Simulation summary

C on O's site near the interface of amorphous SiO2 on amorphous InGaZnO4, 6.7 Å into the amorphous InGaZnO4 from interface 2 / DFT-HSE06 (remark: one site in one model; one charge is only metastable; includes a wider rearrangement of the stack; an unsure charge correction; its depth differs with its charge; this method missed its lab check) / (+6/+5) charge transition level above the VBM of amorphous InGaZnO4 4.84 eV
substitutional C on an O site near the amorphous Al2O3/amorphous InGaZnO4 interface, at a depth of 0.1 Å in amorphous InGaZnO4 from interface 2 / TASK (remark: one site in one model; one charge is only metastable; the glass itself may hold the carrier; the same calculation in HSE06 missed its lab check) / (0/-1) charge transition level above the VBM of amorphous InGaZnO4 2.76 eV / (0/-2) charge transition level above the VBM of amorphous InGaZnO4 2.64 eV / (-1/-2) charge transition level above the VBM of amorphous InGaZnO4 2.53 eV
substitutional Zn on an Hf site near the amorphous HfO2/amorphous InGaZnO4 interface, 1.3 Å deep in the a-HfO2 layer measured from interface 2, bonded to 6 O / HISS (remark: one site in one model; a metastable level in HSE06; includes a wider rearrangement of the stack; involves a charge at which the stack's own anions bond to each other; the same calculation in HSE06 missed its lab check) / (+2/+1) charge transition level above the VBM of amorphous InGaZnO4 2.34 eV / (+1/0) charge transition level above the VBM of amorphous InGaZnO4 1.97 eV / (0/-1) charge transition level above the VBM of amorphous InGaZnO4 2.82 eV